Relaxed structures from a DFT study of these cases:
- tetrakis(dimethylamido)hafnium adsorbed on a full inhibitor layer of octylphosphonic acid (bound by OctPO3H2 → PC8H18O3* + ½ H2; 5.4 per nm²) on bare Cu(111)
- the reaction Hf(NMe2)4 → Hf(NMe2)3* + NMe2* (Hf(NMe2)4 = tetrakis(dimethylamido)hafnium) at a full inhibitor layer of octylphosphonic acid (bound by OctPO3H2 → PC8H18O3* + ½ H2; 5.4 per nm²) on bare Cu(111)
- the reaction Hf(NMe2)4 → C8H23HfN4* + H* (by C-H scission; Hf(NMe2)4 = tetrakis(dimethylamido)hafnium) at a full inhibitor layer of octylphosphonic acid (bound by OctPO3H2 → PC8H18O3* + ½ H2; 5.4 per nm²) on bare Cu(111)
- the reaction [C8H17O3P]H* + Hf(NMe2)4 → [C8H17O3P]Hf(NMe2)3* + HNMe2 (Hf(NMe2)4 = tetrakis(dimethylamido)hafnium) at a full inhibitor layer of octylphosphonic acid (bound by OctPO3H2 → PC8H18O3* + ½ H2; 5.4 per nm²) on bare Cu(111)
- tetrakis(dimethylamido)hafnium adsorbed on a full inhibitor layer of octylphosphonic acid (bound by OctPO3H2 → PC8H18O3* + ½ H2; 5.4 per nm²), less one molecule per cell, on bare Cu(111)
- the reaction [C8H17O3P]H* + Hf(NMe2)4 → [C8H17O3P]Hf(NMe2)3* + HNMe2 (Hf(NMe2)4 = tetrakis(dimethylamido)hafnium) at a full inhibitor layer of octylphosphonic acid (bound by OctPO3H2 → PC8H18O3* + ½ H2; 5.4 per nm²), less one molecule per cell, on bare Cu(111)
- the reaction Hf(NMe2)4 → C8H23HfN4* + H* (by C-H scission; Hf(NMe2)4 = tetrakis(dimethylamido)hafnium) at a full inhibitor layer of octylphosphonic acid (bound by OctPO3H2 → PC8H18O3* + ½ H2; 5.4 per nm²), less one molecule per cell, on bare Cu(111)
- the reaction Hf(NMe2)4 → Hf(NMe2)3* + NMe2* (Hf(NMe2)4 = tetrakis(dimethylamido)hafnium) at a full inhibitor layer of octylphosphonic acid (bound by OctPO3H2 → PC8H18O3* + ½ H2; 5.4 per nm²), less one molecule per cell, on bare Cu(111)

They can include metastable forms and reference structures, such as a clean host or a free molecule. Learned potentials proposed many of the starting structures, and made any amorphous part.

A slab (C72Cu108H168HfN4O24P8), relaxed in r2SCAN+rVV10 with the first 54 atoms held:
385
Lattice="13.0813 0 0 -6.5407 11.3288 0 0 0 40" pbc="T T F"
Cu 2.907 0 6
Cu 7.267 0 6
Cu 11.628 0 6
Cu 0.727 1.259 6
Cu 5.087 1.259 6
Cu 9.448 1.259 6
Cu -1.454 2.518 6
Cu 2.907 2.518 6
Cu 7.267 2.518 6
Cu 0.727 3.776 6
Cu 5.087 3.776 6
Cu 9.448 3.776 6
Cu -1.454 5.035 6
Cu 2.907 5.035 6
Cu 7.267 5.035 6
Cu -3.634 6.294 6
Cu 0.727 6.294 6
Cu 5.087 6.294 6
Cu -1.454 7.553 6
Cu 2.907 7.553 6
Cu 7.267 7.553 6
Cu -3.634 8.811 6
Cu 0.727 8.811 6
Cu 5.087 8.811 6
Cu -5.814 10.07 6
Cu -1.453 10.07 6
Cu 2.907 10.07 6
Cu 1.454 0 8.056
Cu 5.814 0 8.056
Cu 10.174 0 8.056
Cu -0.727 1.259 8.056
Cu 3.634 1.259 8.056
Cu 7.994 1.259 8.056
Cu 1.454 2.518 8.056
Cu 5.814 2.518 8.056
Cu 10.174 2.518 8.056
Cu -0.727 3.776 8.056
Cu 3.634 3.776 8.056
Cu 7.994 3.776 8.056
Cu -2.907 5.035 8.056
Cu 1.454 5.035 8.056
Cu 5.814 5.035 8.056
Cu -0.727 6.294 8.056
Cu 3.634 6.294 8.056
Cu 7.994 6.294 8.056
Cu -2.907 7.553 8.056
Cu 1.454 7.553 8.056
Cu 5.814 7.553 8.056
Cu -5.087 8.811 8.056
Cu -0.727 8.811 8.056
Cu 3.634 8.811 8.056
Cu -2.907 10.07 8.056
Cu 1.454 10.07 8.056
Cu 5.814 10.07 8.056
Cu 2.174 1.254 10.097
Cu -0.037 2.516 10.099
Cu 4.343 2.508 10.07
Cu 6.557 3.755 10.098
Cu 10.9 3.761 10.143
Cu -0.003 5.005 10.134
Cu 4.346 5.035 10.089
Cu 8.715 5.011 10.06
Cu -2.182 6.259 10.093
Cu 2.18 6.259 10.086
Cu 6.551 6.285 10.124
Cu -0.016 7.538 10.072
Cu 4.363 7.525 10.088
Cu 8.709 7.542 10.095
Cu -2.196 8.794 10.056
Cu 2.161 8.796 10.097
Cu 6.531 8.785 10.132
Cu -0.009 10.046 10.098
Cu -4.396 10.068 10.134
Cu 4.345 10.063 10.093
Cu -2.218 11.327 10.11
Cu 2.15 11.315 10.13
Cu 6.513 11.311 10.087
Cu 10.869 1.235 10.169
Cu 6.521 1.258 10.15
Cu 8.708 2.477 10.166
Cu 2.168 3.758 10.151
Cu 0.703 1.266 12.028
Cu 5.096 3.778 12.016
Cu 5.035 1.248 12.13
Cu 2.914 2.519 12.146
Cu 9.461 3.756 12.101
Cu 7.28 5.029 12.104
Cu 0.752 6.28 12.058
Cu 5.127 6.284 12.135
Cu 9.452 6.268 12.056
Cu -1.494 7.549 12.065
Cu 2.914 7.523 12.061
Cu -3.63 8.824 12.08
Cu 0.681 8.795 12.14
Cu 5.032 8.757 12.094
Cu 2.885 10.031 12.109
Cu -1.511 10.059 12.052
Cu 0.622 11.28 12.139
Cu 11.571 2.49 12.191
Cu 0.714 3.746 12.195
Cu 2.922 5.024 12.183
Cu -1.424 5.071 12.216
Cu 7.313 7.564 12.204
Cu 7.203 10.055 12.171
Cu -3.737 11.31 12.203
Cu 5.074 11.318 12.156
Cu 9.366 1.188 12.255
Cu 7.219 2.517 12.261
O 8.795 4.815 13.736
O 4.199 1.966 13.85
O 0.848 7.533 13.776
O -2.895 8.771 13.942
O 5.993 10.49 13.887
O 0.762 3.335 14.129
O 5.39 6.113 14.072
O 3.948 9.056 14.137
O 0.183 11.078 14.108
O 9.124 0.553 14.172
O 11.489 2.386 14.193
O 3.077 5.059 14.19
O 7.91 7.668 14.196
O 2.345 0.315 14.259
O 7.113 3.055 14.331
O -1.133 6.031 14.251
H -1.119 11.189 14.84
H 0.977 0.846 14.94
P 3.548 1.029 14.885
H 10.159 2.731 14.889
P 8.257 3.921 14.876
H 1.8 5.379 14.943
P 4.375 5.393 14.94
P 0.083 6.754 14.861
P -3.866 8.082 14.896
H 6.697 8.082 14.936
H 2.639 9.394 14.884
P 5.155 9.661 14.878
P -0.291 2.64 14.972
H 5.701 3.628 14.955
H -2.413 6.443 14.954
P 1.462 11.221 14.954
O 1.902 9.795 15.444
O -1.949 11.32 15.413
O 0.295 1.293 15.524
O 9.42 3.081 15.486
O 5.021 4.089 15.525
O 1.071 5.763 15.54
O -3.164 6.83 15.517
O 6.007 8.536 15.533
H -1.155 8.499 15.898
H 10.555 0.069 16.029
H 6.994 5.597 15.977
H -4.926 9.871 16.006
H 2.39 2.721 16.051
H 3.291 7.124 16.093
H 6.901 1.546 16.184
H -1.361 4.345 16.169
C -0.384 7.8 16.236
C 7.767 4.895 16.296
C -4.229 9.095 16.331
C 4.714 10.616 16.33
C 3.113 1.957 16.354
C 3.975 6.331 16.411
H 0.508 8.395 16.447
C 7.573 0.738 16.48
C -0.703 3.527 16.474
H 8.652 5.488 16.526
H 4.026 2.496 16.615
H -3.294 9.604 16.583
H 5.64 11.129 16.601
H 4.896 6.83 16.723
H 0.216 3.991 16.839
H 8.482 1.218 16.853
H 10.883 2.121 17.181
H 2.535 4.925 17.221
H -1.667 6.374 17.242
H 7.45 7.713 17.232
H 3.312 9.236 17.248
H -0.45 10.635 17.164
H 1.743 0.567 17.298
H 6.485 3.467 17.301
C 7.346 4.099 17.529
C -0.819 7.019 17.479
C -4.777 8.323 17.533
C 4.206 9.801 17.521
C 2.622 1.16 17.559
C -1.36 2.698 17.577
C 3.377 5.529 17.566
C 0.387 11.208 17.572
H 8.161 3.433 17.832
H -0.003 6.362 17.796
H 4.967 9.069 17.811
H 3.401 0.456 17.875
H -4.012 7.63 17.899
H 1.114 10.481 17.949
H -0.638 1.975 17.973
H 4.126 4.83 17.952
H 5.677 1.46 18.316
H 10.487 4.305 18.28
H 6.244 5.756 18.341
H 2.184 7.171 18.267
H -1.95 8.665 18.282
H 7.138 9.971 18.27
H 9.713 0.143 18.394
H 1.546 2.837 18.359
C -1.209 7.933 18.631
C 6.423 0.758 18.713
C 2.268 2.091 18.714
C -1.858 3.604 18.696
C 6.985 5.022 18.685
C 2.906 6.454 18.681
C -5.21 9.253 18.659
C 3.882 10.697 18.709
H 3.158 2.66 19.015
H 7.866 5.606 18.981
H 3.754 7.055 19.036
H -0.338 8.518 18.951
H -4.352 9.851 18.992
H 4.786 11.235 19.023
H 7.249 1.382 19.082
H -1.027 4.223 19.059
H 9.755 2.257 19.509
H 1.412 5.141 19.498
H -2.643 6.573 19.476
H 6.387 7.952 19.516
H -1.586 10.737 19.525
H 0.815 0.782 19.602
H 5.573 3.667 19.566
H 2.416 9.374 19.563
C -1.781 7.164 19.814
C 7.271 8.514 19.847
C 1.683 1.372 19.921
C 10.604 2.855 19.865
C 6.425 4.28 19.888
C 2.276 5.719 19.853
C 3.295 9.942 19.893
C -0.725 11.319 19.878
H 2.987 4.981 20.247
H -1.041 6.433 20.165
H 7.985 7.761 20.206
H 4.016 9.195 20.248
H 2.412 0.647 20.307
H 11.331 2.136 20.267
H 7.174 3.573 20.269
H 0.001 10.586 20.252
H 0.545 3.047 20.641
H 9.412 4.497 20.581
H 5.268 5.94 20.607
H 1.131 7.391 20.581
H -2.923 8.8 20.612
H 6.181 10.191 20.64
H 8.73 0.28 20.675
H 4.651 1.628 20.652
C 5.379 0.895 21.024
C 1.262 2.316 21.039
C 10.14 3.779 20.982
C 5.978 5.205 21.01
C 1.838 6.649 20.977
C -2.201 8.055 20.972
C 6.886 9.431 21
C 2.9 10.858 21.043
H -2.09 4.382 21.326
H 2.705 7.222 21.33
H -1.333 8.627 21.323
H -5.309 9.985 21.335
H 10.321 0.094 21.377
H 6.24 1.482 21.37
H 2.13 2.902 21.37
H 6.836 5.787 21.37
H 8.663 2.464 21.832
H 4.47 3.897 21.81
H 0.327 5.355 21.797
H -3.692 6.735 21.792
H -0.22 1.016 21.9
H 5.373 8.158 21.854
H 1.399 9.574 21.902
H -2.639 10.9 21.858
C -2.81 7.29 22.139
C 4.776 0.14 22.2
C 0.644 1.605 22.234
C 9.53 3.047 22.167
C 5.329 4.475 22.177
C 1.202 5.918 22.15
C 6.271 8.698 22.184
C 2.286 10.13 22.23
H 1.904 5.166 22.53
H -2.099 6.531 22.486
H 6.967 7.927 22.537
H 1.362 0.879 22.638
H 10.252 2.314 22.551
H 6.031 3.737 22.586
H 2.991 9.374 22.601
H -1.046 10.72 22.559
H -0.523 3.266 22.934
H 8.384 4.704 22.91
H 4.211 6.176 22.857
H 0.09 7.596 22.898
H -3.891 8.959 22.94
H 7.739 0.488 22.99
H 3.66 1.796 22.997
H 5.226 10.397 22.978
C 0.208 2.555 23.341
C 9.113 3.98 23.295
C 4.87 5.411 23.286
C 0.781 6.838 23.288
C -3.201 8.189 23.303
C 5.909 9.619 23.341
C 4.365 1.038 23.36
C 1.904 11.068 23.367
H 9.982 4.569 23.608
H 1.657 7.39 23.65
H 9.333 0.298 23.683
H 5.241 1.591 23.719
H 1.066 3.16 23.657
H 5.737 5.952 23.684
H -2.312 8.727 23.653
H 6.81 10.146 23.677
H 3.266 4.165 24.038
H -0.723 5.503 24.105
H 8.349 6.9 24.145
H 7.625 2.704 24.234
H 4.363 8.367 24.211
H -3.682 11.036 24.18
H 11.813 1.262 24.27
H 0.406 9.791 24.286
C 4.146 4.694 24.414
C 0.129 6.097 24.447
C 3.737 0.266 24.513
C -0.386 1.846 24.55
C 8.529 3.258 24.501
C -3.838 7.442 24.467
C 5.273 8.891 24.517
C 1.302 10.352 24.567
H 9.244 2.54 24.912
H 4.79 3.949 24.891
H 0.838 5.411 24.921
H -3.149 6.707 24.891
H 5.955 8.143 24.931
H -2.097 10.872 24.932
H 0.337 1.155 24.993
H 2.014 9.639 24.99
H 3.813 5.388 25.191
H -0.232 6.786 25.214
H 3.422 0.929 25.319
H -0.686 2.557 25.323
H 8.269 3.961 25.294
H -4.133 8.125 25.268
H 5.007 9.582 25.321
H 1.024 11.054 25.357
H 2.39 2.878 25.892
H 6.772 6.062 26.043
H 1.705 7.667 26.249
H 3.457 7.686 26.508
H 6.338 4.473 26.688
H 4.72 2.235 26.863
C 2.142 3.176 26.922
H 1.408 3.982 26.865
C 6.621 5.488 26.972
C 2.49 7.753 27.014
H 1.662 2.308 27.401
H 6.116 8.095 27.381
H 2.407 8.762 27.448
H 7.598 5.437 27.479
N 3.306 3.612 27.654
C 4.293 2.566 27.823
N 5.609 6.081 27.811
H 0.251 6.668 28.033
N 2.366 6.72 28.021
C 5.958 7.422 28.236
H 3.874 1.679 28.322
H 5.129 2.917 28.444
Hf 3.824 5.382 28.491
C 1.101 6.802 28.719
H 6.874 7.438 28.846
H 5.153 7.86 28.84
H 0.968 7.776 29.215
H 1.033 6.029 29.489
H 2.339 3.622 30.463
N 3.844 5.084 30.515
H 5.383 6.452 30.935
C 2.959 4.157 31.187
C 4.706 5.767 31.453
H 3.519 3.405 31.764
H 2.287 4.669 31.893
H 5.328 5.06 32.022
H 4.132 6.355 32.185

A slab (C72Cu108H168HfN4O24P8), relaxed in r2SCAN+rVV10 with the first 54 atoms held:
385
Lattice="13.0813 0 0 -6.5407 11.3288 0 0 0 40" pbc="T T F"
Cu 2.907 0 6
Cu 7.267 0 6
Cu 11.628 0 6
Cu 0.727 1.259 6
Cu 5.087 1.259 6
Cu 9.448 1.259 6
Cu -1.454 2.518 6
Cu 2.907 2.518 6
Cu 7.267 2.518 6
Cu 0.727 3.776 6
Cu 5.087 3.776 6
Cu 9.448 3.776 6
Cu -1.454 5.035 6
Cu 2.907 5.035 6
Cu 7.267 5.035 6
Cu -3.634 6.294 6
Cu 0.727 6.294 6
Cu 5.087 6.294 6
Cu -1.454 7.553 6
Cu 2.907 7.553 6
Cu 7.267 7.553 6
Cu -3.634 8.811 6
Cu 0.727 8.811 6
Cu 5.087 8.811 6
Cu -5.814 10.07 6
Cu -1.453 10.07 6
Cu 2.907 10.07 6
Cu 1.454 0 8.056
Cu 5.814 0 8.056
Cu 10.174 0 8.056
Cu -0.727 1.259 8.056
Cu 3.634 1.259 8.056
Cu 7.994 1.259 8.056
Cu 1.454 2.518 8.056
Cu 5.814 2.518 8.056
Cu 10.174 2.518 8.056
Cu -0.727 3.776 8.056
Cu 3.634 3.776 8.056
Cu 7.994 3.776 8.056
Cu -2.907 5.035 8.056
Cu 1.454 5.035 8.056
Cu 5.814 5.035 8.056
Cu -0.727 6.294 8.056
Cu 3.634 6.294 8.056
Cu 7.994 6.294 8.056
Cu -2.907 7.553 8.056
Cu 1.454 7.553 8.056
Cu 5.814 7.553 8.056
Cu -5.087 8.811 8.056
Cu -0.727 8.811 8.056
Cu 3.634 8.811 8.056
Cu -2.907 10.07 8.056
Cu 1.454 10.07 8.056
Cu 5.814 10.07 8.056
Cu 4.326 0 10.11
Cu 2.178 1.255 10.097
Cu 6.526 1.26 10.149
Cu -0.032 2.518 10.098
Cu 4.347 2.509 10.069
Cu 6.562 3.757 10.097
Cu 10.907 3.763 10.144
Cu 0.002 5.007 10.135
Cu 4.35 5.037 10.087
Cu 8.719 5.013 10.059
Cu -2.177 6.261 10.094
Cu 2.184 6.261 10.084
Cu 6.556 6.287 10.123
Cu -0.013 7.54 10.073
Cu 4.367 7.529 10.089
Cu 8.712 7.544 10.094
Cu -2.192 8.797 10.054
Cu 2.164 8.799 10.096
Cu 6.533 8.787 10.137
Cu -0.006 10.048 10.098
Cu -4.394 10.07 10.135
Cu 4.35 10.065 10.095
Cu 2.154 11.318 10.127
Cu 6.517 11.313 10.087
Cu 10.874 1.238 10.17
Cu 8.712 2.479 10.164
Cu 2.173 3.76 10.151
Cu 0.71 1.265 12.028
Cu 5.102 3.776 12.013
Cu 5.043 1.248 12.128
Cu 2.921 2.517 12.147
Cu 9.47 3.755 12.098
Cu 7.286 5.027 12.104
Cu 0.758 6.28 12.056
Cu 5.132 6.284 12.131
Cu 9.458 6.267 12.052
Cu 2.917 7.524 12.058
Cu -1.491 7.553 12.065
Cu -3.627 8.826 12.077
Cu 0.686 8.797 12.141
Cu 5.031 8.756 12.104
Cu 2.889 10.034 12.105
Cu -1.507 10.062 12.051
Cu 0.629 11.28 12.137
Cu 9.375 1.189 12.25
Cu 11.581 2.493 12.192
Cu 0.723 3.746 12.195
Cu 2.929 5.023 12.18
Cu -1.416 5.073 12.219
Cu 7.319 7.563 12.205
Cu 7.208 10.053 12.173
Cu -3.732 11.31 12.206
Cu 5.081 11.319 12.158
Cu 7.226 2.515 12.26
O 8.8 4.803 13.733
O 0.848 7.526 13.774
O 4.224 1.953 13.855
O -2.87 8.745 13.935
O 6.026 10.488 13.893
O 0.782 3.328 14.13
O 5.405 6.109 14.067
O 3.989 9.044 14.132
O 0.21 11.063 14.111
O 9.152 0.53 14.164
O 11.513 2.373 14.196
O 3.092 5.058 14.187
O 7.93 7.655 14.194
O 2.37 0.302 14.264
O 7.128 3.034 14.33
O -1.117 6.008 14.256
H -1.088 11.174 14.839
H 1.004 0.839 14.946
P 3.577 1.012 14.887
H 10.181 2.721 14.883
H 5.712 3.617 14.948
P 8.27 3.905 14.872
H 1.817 5.375 14.942
P 4.391 5.388 14.936
P 0.093 6.743 14.862
P -3.843 8.061 14.893
H 6.728 8.073 14.939
H 2.675 9.375 14.875
P 5.19 9.654 14.881
P -0.267 2.631 14.975
H -2.394 6.417 14.951
P 1.493 11.199 14.951
O 1.933 9.77 15.433
O -1.922 11.299 15.41
O 0.325 1.288 15.531
O 9.438 3.069 15.479
O 5.035 4.082 15.518
O 1.089 5.759 15.541
O -3.148 6.805 15.512
O 6.041 8.531 15.538
H -1.144 8.491 15.901
H 10.583 0.061 16.031
H 7.011 5.583 15.973
H -4.892 9.854 16.008
H 2.428 2.705 16.061
H 3.312 7.12 16.093
H 6.949 1.527 16.192
H -1.337 4.338 16.174
C -0.374 7.79 16.237
C 7.781 4.877 16.293
C -4.196 9.076 16.329
C 4.742 10.608 16.332
C 3.149 1.939 16.36
C 3.995 6.325 16.409
H 0.52 8.383 16.445
C 7.618 0.714 16.482
C -0.681 3.518 16.477
H 8.667 5.466 16.526
H 4.064 2.474 16.62
H -3.257 9.581 16.577
H 5.667 11.122 16.604
H 4.917 6.821 16.72
H 8.533 1.188 16.849
H 0.239 3.98 16.844
H 10.901 2.116 17.182
H 2.553 4.918 17.215
H 7.483 7.698 17.235
H -0.418 10.633 17.178
H 1.776 0.552 17.302
H 6.485 3.459 17.293
H -1.662 6.375 17.25
H 3.336 9.234 17.252
C 7.353 4.081 17.522
C -0.805 7.01 17.482
C -4.739 8.303 17.532
C 4.236 9.79 17.522
C 2.658 1.139 17.563
C -1.338 2.688 17.579
C 3.397 5.52 17.561
C 0.436 11.186 17.577
H 8.161 3.405 17.822
H 0.007 6.344 17.79
H 4.994 9.05 17.801
H 3.435 0.43 17.873
H 4.146 4.818 17.943
H -3.975 7.606 17.891
H 1.156 10.443 17.935
H -0.618 1.96 17.969
H 10.521 4.301 18.293
H 6.269 5.746 18.341
H 2.207 7.16 18.272
H -1.914 8.662 18.306
H 7.187 9.952 18.284
H 9.764 0.134 18.418
H 5.774 1.457 18.356
H 1.591 2.817 18.374
C -1.175 7.924 18.642
C 6.509 0.735 18.734
C 2.314 2.068 18.723
C -1.829 3.59 18.703
C 7.004 5.004 18.681
C 2.93 6.44 18.68
C -5.159 9.231 18.664
C 3.931 10.68 18.719
H 3.208 2.634 19.019
H 7.892 5.577 18.977
H 3.779 7.038 19.036
H -0.295 8.501 18.953
H -4.296 9.826 18.991
H 4.842 11.21 19.027
H 7.354 1.335 19.097
H -0.992 4.2 19.07
H 9.766 2.259 19.512
H 1.431 5.132 19.499
H -2.609 6.573 19.502
H 6.443 7.932 19.531
H 0.862 0.762 19.616
H 5.575 3.668 19.565
H 2.463 9.365 19.582
H -1.511 10.728 19.55
C -1.736 7.153 19.829
C 1.736 1.347 19.931
C 10.627 2.84 19.869
C 6.441 4.263 19.883
C 2.302 5.701 19.851
C 7.331 8.49 19.856
C 3.354 9.92 19.904
C -0.641 11.298 19.9
H 3.011 4.954 20.234
H -0.997 6.414 20.166
H 8.046 7.734 20.206
H 4.072 9.161 20.24
H 2.465 0.617 20.308
H 11.345 2.105 20.258
H 7.181 3.541 20.252
H 0.078 10.554 20.267
H 9.464 4.491 20.612
H 5.316 5.935 20.626
H 1.177 7.374 20.606
H 8.82 0.262 20.721
H 4.757 1.617 20.684
H 0.614 3.026 20.668
H -2.851 8.796 20.652
H 6.252 10.168 20.663
C 10.187 3.76 20.998
C 6.022 5.189 21.015
C 1.883 6.624 20.987
C -2.13 8.043 20.998
C 6.959 9.405 21.015
C 5.479 0.875 21.051
C 1.329 2.288 21.056
C 2.987 10.827 21.069
H -2.032 4.347 21.34
H 2.759 7.188 21.333
H -1.252 8.606 21.338
H -5.231 9.956 21.343
H 10.419 0.049 21.396
H 6.348 1.452 21.395
H 2.204 2.866 21.383
H 6.894 5.758 21.364
H 4.513 3.894 21.831
H 0.368 5.342 21.821
H -3.616 6.727 21.834
H -0.161 1.002 21.925
H 8.703 2.453 21.853
H 5.45 8.135 21.878
H 1.486 9.548 21.936
H -2.542 10.885 21.887
C 4.872 0.126 22.229
C 9.58 3.025 22.184
C 5.383 4.462 22.188
C 1.258 5.889 22.163
C -2.729 7.279 22.172
C 6.352 8.67 22.202
C 0.716 1.576 22.253
C 2.384 10.093 22.258
H 1.956 5.123 22.521
H -2.016 6.517 22.512
H 7.05 7.896 22.546
H 1.428 0.837 22.642
H 10.297 2.282 22.556
H 6.083 3.716 22.585
H 3.087 9.326 22.609
H -0.951 10.708 22.595
H 8.46 4.691 22.949
H 4.292 6.172 22.89
H 3.75 1.784 23.011
H -0.411 3.252 22.978
H 0.183 7.572 22.954
H -3.798 8.951 22.982
H 5.325 10.373 23.011
H 7.86 0.45 23.052
C 9.181 3.954 23.322
C 4.95 5.398 23.306
C 0.874 6.802 23.319
C -3.105 8.18 23.339
C 4.456 1.031 23.382
C 0.307 2.524 23.372
C 6.004 9.589 23.365
C 2.027 11.021 23.41
H 10.06 4.528 23.636
H 9.465 0.243 23.716
H 5.33 1.59 23.737
H 1.182 3.107 23.685
H 5.828 5.929 23.694
H 1.765 7.34 23.666
H -2.212 8.716 23.68
H 6.91 10.107 23.7
H 3.337 4.177 24.078
H -0.632 5.485 24.162
H 8.449 6.896 24.196
H 4.449 8.349 24.237
H -3.59 11.036 24.211
H 11.899 1.248 24.303
H 7.68 2.69 24.255
H 0.534 9.747 24.341
C 4.236 4.684 24.442
C 3.829 0.268 24.541
C 8.594 3.228 24.524
C 0.243 6.056 24.487
C -3.733 7.436 24.51
C 5.368 8.858 24.54
C -0.289 1.816 24.58
C 1.441 10.295 24.612
H 9.3 2.494 24.922
H 4.876 3.922 24.897
H 0.951 5.349 24.927
H -3.041 6.7 24.928
H 6.043 8.096 24.941
H 0.425 1.112 25.015
H 2.153 9.569 25.011
H -2.006 10.879 24.967
H 3.933 5.375 25.232
H 3.513 0.939 25.341
H 8.348 3.925 25.327
H -0.081 6.74 25.275
H -4.019 8.12 25.313
H -0.574 2.527 25.36
H 5.117 9.544 25.353
H 1.186 10.989 25.416
H 2.489 2.924 25.942
H 6.9 6 26.043
H 1.783 7.674 26.431
H 3.55 7.575 26.515
H 6.401 4.443 26.713
H 4.841 2.299 26.854
H 1.511 4.006 26.946
C 2.252 3.205 26.979
C 6.729 5.449 26.982
C 2.647 7.747 27.107
H 6.384 8.061 27.323
H 1.787 2.327 27.453
H 7.707 5.361 27.483
H 2.682 8.786 27.474
N 3.423 3.642 27.701
C 4.429 2.607 27.828
N 5.75 6.102 27.817
N 2.555 6.796 28.196
C 6.174 7.433 28.202
H 4.033 1.707 28.321
H 5.273 2.959 28.439
H 0.455 6.919 28.424
Hf 3.981 5.388 28.553
H 7.085 7.418 28.82
H 5.391 7.942 28.776
C 1.38 7.032 29.009
H 1.375 8.049 29.429
H 1.341 6.327 29.842
H 3.006 3.243 30.589
N 4.044 5.065 30.568
H 5.135 6.83 30.92
C 3.496 3.931 31.281
C 4.721 5.977 31.465
H 4.276 3.372 31.82
H 2.752 4.243 32.03
H 5.555 5.491 31.994
H 4.038 6.376 32.23
